We ran r2SCAN on Cu2Cr3AsS8 [R-3m] (remark: metallic, and in good metals electrons carry most of the heat) and found that its bulk/shear modulus ratio is 2.16, its compressional wave velocity is 6.01 km s⁻¹, its transverse sound velocity is 3.22 km s⁻¹, its average speed of sound is 3.59 km s⁻¹, its Debye temperature (ΘD) is 413 K and its minimum phonon thermal conductivity is 1.0 W/(m·K).

When C10H8F3LiN4O [P-1] is calculated with r2SCAN+rVV10, the bulk/shear modulus ratio is 2.69, the compressional wave velocity is 3.75 km s⁻¹, the transverse sound velocity is 1.87 km s⁻¹, the average speed of sound is 2.10 km s⁻¹, the Debye temperature (ΘD) is 289 K and the minimum phonon thermal conductivity is 0.89 W/(m·K).

When ScPdAg2 [Pmmn] is calculated with r2SCAN (remark: metallic, and in good metals electrons carry most of the heat), the bulk/shear modulus ratio is 2.79, the compressional wave velocity is 4.40 km s⁻¹, the transverse sound velocity is 2.16 km s⁻¹, the average speed of sound is 2.43 km s⁻¹, the Debye temperature (ΘD) is 280 K and the minimum phonon thermal conductivity is 0.73 W/(m·K).

When La2CuSn [P21/m] is calculated with r2SCAN (remark: metallic, and in good metals electrons carry most of the heat), the bulk/shear modulus ratio is 2.18, the compressional wave velocity is 3.59 km s⁻¹, the transverse sound velocity is 1.91 km s⁻¹, the average speed of sound is 2.14 km s⁻¹, the Debye temperature (ΘD) is 207 K and the minimum phonon thermal conductivity is 0.44 W/(m·K).

We ran r2SCAN on MoNiPt [Imm2] (remark: metallic, and in good metals electrons carry most of the heat) and found that its bulk/shear modulus ratio is 2.33, its compressional wave velocity is 5.54 km s⁻¹, its transverse sound velocity is 2.90 km s⁻¹, its average speed of sound is 3.24 km s⁻¹, its Debye temperature (ΘD) is 403 K and its minimum phonon thermal conductivity is 1.1 W/(m·K).

When Ti3Ir2Pd [P4/mmm] is calculated with r2SCAN (remark: metallic, and in good metals electrons carry most of the heat), the bulk/shear modulus ratio is 2.68, the compressional wave velocity is 5.15 km s⁻¹, the transverse sound velocity is 2.57 km s⁻¹, the average speed of sound is 2.89 km s⁻¹, the Debye temperature (ΘD) is 347 K and the minimum phonon thermal conductivity is 0.94 W/(m·K).

When Zr6NiAl2 [P-62m] is calculated with r2SCAN (remark: metallic, and in good metals electrons carry most of the heat), the bulk/shear modulus ratio is 1.95, the compressional wave velocity is 5.54 km s⁻¹, the transverse sound velocity is 3.06 km s⁻¹, the average speed of sound is 3.41 km s⁻¹, the Debye temperature (ΘD) is 372 K and the minimum phonon thermal conductivity is 0.87 W/(m·K).

When ScCu [Pnma] is calculated with r2SCAN (remark: metallic, and in good metals electrons carry most of the heat), the bulk/shear modulus ratio is 2.96, the compressional wave velocity is 5.05 km s⁻¹, the transverse sound velocity is 2.44 km s⁻¹, the average speed of sound is 2.74 km s⁻¹, the Debye temperature (ΘD) is 313 K and the minimum phonon thermal conductivity is 0.81 W/(m·K).

We ran r2SCAN on C14 PrMn2 [P63/mmc] (remark: metallic, and in good metals electrons carry most of the heat) and found that its bulk/shear modulus ratio is 1.42, its compressional wave velocity is 3.84 km s⁻¹, its transverse sound velocity is 2.32 km s⁻¹, its average speed of sound is 2.56 km s⁻¹, its Debye temperature (ΘD) is 273 K and its minimum phonon thermal conductivity is 0.60 W/(m·K).

When Sr2PdCuAs4 [Amm2] is calculated with r2SCAN (remark: metallic, and in good metals electrons carry most of the heat), the bulk/shear modulus ratio is 2.58, the compressional wave velocity is 4.22 km s⁻¹, the transverse sound velocity is 2.13 km s⁻¹, the average speed of sound is 2.39 km s⁻¹, the Debye temperature (ΘD) is 256 K and the minimum phonon thermal conductivity is 0.61 W/(m·K).

When Li6B4O9 [P21/c] is calculated with r2SCAN, the bulk/shear modulus ratio is 2.19, the compressional wave velocity is 6.63 km s⁻¹, the transverse sound velocity is 3.53 km s⁻¹, the average speed of sound is 3.95 km s⁻¹, the Debye temperature (ΘD) is 560 K and the minimum phonon thermal conductivity is 1.7 W/(m·K).

We ran r2SCAN+rVV10 on FeSn3Te [Pm-3m] and found that its bulk/shear modulus ratio is 1.88, its compressional wave velocity is 4.28 km s⁻¹, its transverse sound velocity is 2.39 km s⁻¹, its average speed of sound is 2.66 km s⁻¹, its Debye temperature (ΘD) is 273 K and its minimum phonon thermal conductivity is 0.60 W/(m·K).

When chromium tetraboride [Immm] is calculated with r2SCAN (remark: metallic, and in good metals electrons carry most of the heat), the bulk/shear modulus ratio is 1.05, the compressional wave velocity is 12.3 km s⁻¹, the transverse sound velocity is 7.98 km s⁻¹, the average speed of sound is 8.75 km s⁻¹, the Debye temperature (ΘD) is 1340 K and the minimum phonon thermal conductivity is 4.2 W/(m·K).

We ran r2SCAN on ordered Hf0.75Ti0.25O2 [P-1] and found that its bulk/shear modulus ratio is 2.18, its compressional wave velocity is 5.90 km s⁻¹, its transverse sound velocity is 3.15 km s⁻¹, its average speed of sound is 3.52 km s⁻¹, its Debye temperature (ΘD) is 469 K and its minimum phonon thermal conductivity is 1.4 W/(m·K).

We ran r2SCAN on Na6HF5 [C2/m] and found that its bulk/shear modulus ratio is 1.47, its compressional wave velocity is 5.89 km s⁻¹, its transverse sound velocity is 3.52 km s⁻¹, its average speed of sound is 3.90 km s⁻¹, its Debye temperature (ΘD) is 502 K and its minimum phonon thermal conductivity is 1.3 W/(m·K).

When NiV2S4 [C2/m] is calculated with r2SCAN, the bulk/shear modulus ratio is 1.48, the compressional wave velocity is 6.02 km s⁻¹, the transverse sound velocity is 3.59 km s⁻¹, the average speed of sound is 3.97 km s⁻¹, the Debye temperature (ΘD) is 469 K and the minimum phonon thermal conductivity is 1.2 W/(m·K).

When lithium ytterbium sulfide [R-3m] is calculated with r2SCAN, the bulk/shear modulus ratio is 1.73, the compressional wave velocity is 4.18 km s⁻¹, the transverse sound velocity is 2.39 km s⁻¹, the average speed of sound is 2.65 km s⁻¹, the Debye temperature (ΘD) is 293 K and the minimum phonon thermal conductivity is 0.68 W/(m·K).

We ran r2SCAN on Y3Ni8Ag [R3m] (remark: metallic, and in good metals electrons carry most of the heat) and found that its bulk/shear modulus ratio is 2.35, its compressional wave velocity is 5.12 km s⁻¹, its transverse sound velocity is 2.67 km s⁻¹, its average speed of sound is 2.98 km s⁻¹, its Debye temperature (ΘD) is 364 K and its minimum phonon thermal conductivity is 0.98 W/(m·K).

When Nb2Co3Zn [P63/mmc] is calculated with r2SCAN (remark: metallic, and in good metals electrons carry most of the heat), the bulk/shear modulus ratio is 2.70, the compressional wave velocity is 5.59 km s⁻¹, the transverse sound velocity is 2.78 km s⁻¹, the average speed of sound is 3.12 km s⁻¹, the Debye temperature (ΘD) is 389 K and the minimum phonon thermal conductivity is 1.1 W/(m·K).

When BiNiSe [Pmn21] is calculated with r2SCAN (remark: metallic, and in good metals electrons carry most of the heat), the bulk/shear modulus ratio is 2.05, the compressional wave velocity is 3.82 km s⁻¹, the transverse sound velocity is 2.08 km s⁻¹, the average speed of sound is 2.32 km s⁻¹, the Debye temperature (ΘD) is 251 K and the minimum phonon thermal conductivity is 0.59 W/(m·K).

When CaYMn4Ge4 [P4/mmm] is calculated with r2SCAN (remark: metallic, and in good metals electrons carry most of the heat), the bulk/shear modulus ratio is 1.49, the compressional wave velocity is 4.95 km s⁻¹, the transverse sound velocity is 2.95 km s⁻¹, the average speed of sound is 3.26 km s⁻¹, the Debye temperature (ΘD) is 367 K and the minimum phonon thermal conductivity is 0.86 W/(m·K).

We ran r2SCAN on Ti2FeCoPt2Al2 [P-4m2] (remark: metallic, and in good metals electrons carry most of the heat) and found that its bulk/shear modulus ratio is 2.13, its compressional wave velocity is 5.53 km s⁻¹, its transverse sound velocity is 2.97 km s⁻¹, its average speed of sound is 3.32 km s⁻¹, its Debye temperature (ΘD) is 410 K and its minimum phonon thermal conductivity is 1.1 W/(m·K).

We ran r2SCAN on CaMg2AgAu4 [R-3m] (remark: metallic, and in good metals electrons carry most of the heat) and found that its bulk/shear modulus ratio is 3.30, its compressional wave velocity is 2.75 km s⁻¹, its transverse sound velocity is 1.28 km s⁻¹, its average speed of sound is 1.44 km s⁻¹, its Debye temperature (ΘD) is 158 K and its minimum phonon thermal conductivity is 0.40 W/(m·K).

When La4Hf3O12 [P-1] is calculated with r2SCAN, the bulk/shear modulus ratio is 2.47, the compressional wave velocity is 5.59 km s⁻¹, the transverse sound velocity is 2.87 km s⁻¹, the average speed of sound is 3.21 km s⁻¹, the Debye temperature (ΘD) is 391 K and the minimum phonon thermal conductivity is 1.1 W/(m·K).

When iodine trichloride [P-1] is calculated with r2SCAN+rVV10, the bulk/shear modulus ratio is 1.68, the compressional wave velocity is 2.61 km s⁻¹, the transverse sound velocity is 1.51 km s⁻¹, the average speed of sound is 1.67 km s⁻¹, the Debye temperature (ΘD) is 161 K and the minimum phonon thermal conductivity is 0.33 W/(m·K).

When Ca2Ir2GaAl [Ibam] is calculated with r2SCAN (remark: metallic, and in good metals electrons carry most of the heat), the bulk/shear modulus ratio is 2.56, the compressional wave velocity is 3.98 km s⁻¹, the transverse sound velocity is 2.02 km s⁻¹, the average speed of sound is 2.26 km s⁻¹, the Debye temperature (ΘD) is 247 K and the minimum phonon thermal conductivity is 0.60 W/(m·K).

When SmBi2O4Br [P4/mmm] is calculated with r2SCAN, the bulk/shear modulus ratio is 1.84, the compressional wave velocity is 3.88 km s⁻¹, the transverse sound velocity is 2.18 km s⁻¹, the average speed of sound is 2.42 km s⁻¹, the Debye temperature (ΘD) is 276 K and the minimum phonon thermal conductivity is 0.67 W/(m·K).

When Ag2CuF6 [P21/c] is calculated with r2SCAN, the bulk/shear modulus ratio is 3.55, the compressional wave velocity is 4.09 km s⁻¹, the transverse sound velocity is 1.85 km s⁻¹, the average speed of sound is 2.09 km s⁻¹, the Debye temperature (ΘD) is 261 K and the minimum phonon thermal conductivity is 0.76 W/(m·K).

We ran r2SCAN on MnFe2Ge3 [Cmmm] (remark: metallic, and in good metals electrons carry most of the heat) and found that its bulk/shear modulus ratio is 1.47, its compressional wave velocity is 5.28 km s⁻¹, its transverse sound velocity is 3.16 km s⁻¹, its average speed of sound is 3.49 km s⁻¹, its Debye temperature (ΘD) is 424 K and its minimum phonon thermal conductivity is 1.1 W/(m·K).

When ScHf4In5 [P4/mmm] is calculated with r2SCAN (remark: metallic, and in good metals electrons carry most of the heat), the bulk/shear modulus ratio is 1.73, the compressional wave velocity is 4.12 km s⁻¹, the transverse sound velocity is 2.36 km s⁻¹, the average speed of sound is 2.62 km s⁻¹, the Debye temperature (ΘD) is 280 K and the minimum phonon thermal conductivity is 0.64 W/(m·K).

When Ba3Mn2TiO9 [P63/mmc] is calculated with r2SCAN+U, the bulk/shear modulus ratio is 1.61, the compressional wave velocity is 6.63 km s⁻¹, the transverse sound velocity is 3.87 km s⁻¹, the average speed of sound is 4.29 km s⁻¹, the Debye temperature (ΘD) is 547 K and the minimum phonon thermal conductivity is 1.5 W/(m·K).

We ran r2SCAN on Sc4Sb2PS [P2/m] (remark: metallic, and in good metals electrons carry most of the heat) and found that its bulk/shear modulus ratio is 1.58, its compressional wave velocity is 5.76 km s⁻¹, its transverse sound velocity is 3.37 km s⁻¹, its average speed of sound is 3.74 km s⁻¹, its Debye temperature (ΘD) is 400 K and its minimum phonon thermal conductivity is 0.90 W/(m·K).